Computed values

Ca-Zr co-doped h-BN-like GaN (12.5% Ca, 12.5% Zr of cation sites), constrained to be planar, fully relaxed, single Ga$_{36}$Ca$_6$Zr$_6$N$_{48}$ SQS by DFT (LDA) (remark: not checked against measurements) → cell parameter a 3.423 angstrom, c-axis length 4.639 angstrom
Lu-doped wurtzite GaN with Lu on 33.3% of cation sites, (0001) film, equibiaxial strain +3%, one SQS realization, cell contents Ga$_{32}$Lu$_{16}$N$_{48}$ by DFT (LDA) (remark: not checked against measurements) → cell parameter a 3.427 angstrom, c-axis length 5.037 angstrom
planar-constrained hexagonal h-AlN with 8.33% of the cations replaced by Yb, fully relaxed, single Al$_{44}$Yb$_4$N$_{48}$ SQS by DFT-r2SCAN (remark: not checked against measurements) → cell parameter a 3.346 angstrom, c-axis length 4.228 angstrom
Sc-doped wurtzite GaN with Sc on 33.3% of cation sites, (0001) film, equibiaxial strain +3%, one SQS realization, cell contents Ga$_{32}$Sc$_{16}$N$_{48}$ by DFT (LDA) (remark: not checked against measurements) → cell parameter a 3.368 angstrom, c-axis length 4.951 angstrom